DFT results

Compound  System  Method  Remark  Result
bare Si(100), with buckled dimers (p(2×2))  band of the Si-Cl stretch of Cl bonded to Si (mixed with the motion of the slab's own bonds; one mode per cell) at the reacting site after the step HfCl4 → HfCl3* + Cl*, 1.2 nm² cell  r2SCAN+rVV10  the product may have lower forms  harmonic normal-mode frequency 528 cm-1
gas-phase dissociative ionization e⁻ + AcOtBu → OtBu + CH3CO⁺ + 2 e⁻  parent molecule: tert-butyl acetate  PBE0-D3(BJ)//ωB97X-D3(BJ)  -  thermodynamic threshold (T = 0 K) 11.13 eV
HfCp(NMe2)3 adsorbed on bare Mo(110)  molecular adsorption, coverage 0.89 nm⁻²  r2SCAN+rVV10  -  net Bader charge of the adsorbate -0.51 e; adsorbate-induced work-function shift, Δφ -1.71 eV
CHNCH on the mixed aluminum/cobalt-terminated CoAl (110) surface  -  RPBE//rev-vdW-DF2  the same calculation in rev-vdW-DF2 missed its lab check  formation energy relative to CH4(g), NH3(g) and H2(g) 4.30 eV
a free-standing (100) film of 6 cation layers cut from polar orthorhombic (Pca21) Hf0.5Zr0.5O2  polar axis c, Hf and Zr in alternate planes, with 2 × (O replaced by 2 F) on each face per 26 Å² cell  one-shot HSE06 on r2SCAN+rVV10 orbitals and geometries  not checked against measurements; the k-mesh can miss a band edge  Eea relative to the bulk conduction-band edge (positively polarised face) 4.40 eV; electron affinity χ of the negatively poled surface, referenced to the bulk conduction band minimum 4.51 eV
gaseous TaCl5(NH3)  name: amminepentachlorotantalum  binary-encounter-Bethe (BEB) theory on Hartree-Fock orbitals with an ωB97M-V threshold  not checked against measurements; its ionization threshold is unsure; Hartree-Fock's electronic state may differ from DFT's  kiz (Maxwellian, Te = 2 eV) 2.9e-16 m³/s; kiz (Maxwellian, Te = 3 eV) 3.1e-15 m³/s; kiz (Maxwellian, Te = 5 eV) 2.4e-14 m³/s; kiz (Maxwellian, Te = 10 eV) 1.4e-13 m³/s
otherwise Cl-passivated Ge(001)-2×1 surface  reaction AsH3(g) → AsH2* + H* (dissociative adsorption) at the two atoms of one dimer (bare Ge and bare Ge), 2.56 nm² surface cell  rev-vdW-DF2//r2SCAN+rVV10  r2SCAN+rVV10 missed its lab check on barriers  activation energy with respect to the adsorbed reactant 0.89 eV; relative energy of the transition state (zero = separated reactants) -0.18 eV; barrier for the reverse reaction 1.36 eV
Ta in place of Nb at the 180° domain wall on (11-20) in R3c LiNbO3  the Y wall, charge 0, defect at (0.5, 0.5, 0.5) of the non-polar parent's rhombohedral cell, one defect per 82 Å² of wall  r2SCAN on r2SCAN+rVV10 geometries  not checked against measurements  binding energy between defect and domain wall, Eb > 0 for attraction 0.046 eV; magnitude of ΔE between the domains on either side of the wall 0.000 eV
low-density amorphous InGaZnO4 (5.53 g/cm³)  Ga atom (bonded to 4 O; 3.93 Å from the defect) at interstitial H (charge +1; as a hydroxyl; nearest metals Ga at 2.3 Å, Zn at 2.6 Å, Zn at 2.9 Å, Zn at 3.6 Å and Zn at 3.6 Å)  r2SCAN  not checked against measurements; a learned potential made the glass; includes a lasting rearrangement of the glass; without the cell's charged background, about 0.2 eV higher per unit of positive charge; with the core hole its sign may differ  Ga 1s binding energy shift in the initial-state approximation, relative to the Ga mean in the pristine film -0.45 eV; Ga 1s binding energy shift in the initial-state approximation, relative to the same atom without the defect -0.09 eV
N2H4(ads) → 2 NH2(ads) on Rh(111) with 6.0 preadsorbed Cl atoms per nm²  surface cell area 1.01 nm²  RPBE//rev-vdW-DF2  the barrier may be too low, as DFT didn't follow the whole path  activation barrier relative to the adsorbed reactant 0.77 eV; reverse activation barrier from the separately adsorbed products 1.36 eV; ΔETS relative to the clean surface (gas-phase reference for both) 0.32 eV
the gas-phase dissociative ionization e⁻ + AgBr → Ag⁺ + Br + 2 e⁻  -  ωB97M-V//ωB97X-D3(BJ)  not checked against measurements; includes a large, rough spin-orbit shift  thermodynamic threshold (T = 0 K) 10.13 eV
amorphous oxide of In and Ga in the atomic ratio 2:1  O atom (bonded to 2 In and 1 Ga; 1.62 Å from the defect) at interstitial H (charge -1; as a hydroxyl; nearest metals In at 2.4 Å, In at 2.6 Å, In at 2.7 Å, In at 2.8 Å and Ga at 3.1 Å)  r2SCAN  such values missed their lab check; a learned potential made the glass; metals trap two of the electrons, and in HSE06 such forms are almost never as stable as charge +1  ¹⁷O NMR quadrupolar coupling parameter C_Q -2.94 MHz; quadrupole asymmetry parameter η 0.36